Computed values

crystal & symmetry & system & functional & remark & formation enthalpy [eV] \\
\hline
tetragonal Na2MnCoAs2 & P-4m2, no. 115 & neutral vacant Na site (VNa), supercell size: 24 atoms, reference: pure elements & PET-OMat-S (machine-learned potential) & - & 0.7 \\
monoclinic Zn3Al2SnO8 & Cm, no. 8 & neutral vacant O site (VO) (site 8 of 8), supercell size: 28 atoms, reference: pure elements & PBEsol & - & 4.1 \\
cubic Ti4Co7Ge6 & Im-3m, no. 229 & neutral Ge-on-Co antisite defect (GeCo) (6-fold site), supercell size: 34 atoms, reference: pure elements & LDA & doubtful: it includes the strain energy of another functional's geometry & 4.3 \\
CaPd2As2 & I4/mmm & neutral As-on-Pd antisite, 25-atom cell, from the pure elements & PBEsol & - & 2.1 \\
orthorhombic WRuIr2O8 & Cmmm, no. 65 & neutral C interstitial (C_i), supercell size: 24 atoms, reference: pure elements & PET-OMAD-S (machine-learned potential) & - & 3.1 \\
cubic K2MoO4 & Fd-3m, no. 227 & neutral O interstitial (O_i), supercell size: 28 atoms, reference: pure elements & PBEsol & - & 0.9 \\
orthorhombic Ba2LaCu3O7 & - & neutral vacant O site (VO) (site 2 of 4), supercell size: 26 atoms, reference: pure elements & MACE-MPA-0 (machine-learned potential) & - & 1.2 \\
1T-TiSe2 & P-3m1 & neutral Se interstitial, 27-atom cell, Ti-rich & MACE-MPA-0 (machine-learned potential) & doubtful: it includes the strain energy of another functional's geometry & 4.4 \\
In3AlO6 & R3 & neutral In vacancy (site 2 of 3), 40-atom cell, from the pure elements & MACE-MPA-0 (machine-learned potential) & - & 6.9 \\
orthorhombic Sr2TiO4 & Fmmm, no. 69 & neutral vacant Ti site (VTi), (110) biaxial strain ε = -2% (indexed on the ordered crystal's axes), 35 atoms per cell, elemental reference states & PBE & - & 14.4 \\
GeSi5N8 & Pm & neutral N vacancy (site 5 of 8), 28-atom cell, from the pure elements & PW91 & doubtful: it includes the strain energy of another functional's geometry & 5.6 \\
monoclinic Zn2SSe & Cm, no. 8 & neutral vacant Zn site (VZn) (site 1 of 6), supercell size: 36 atoms, reference: pure elements & WC & - & 3.2 \\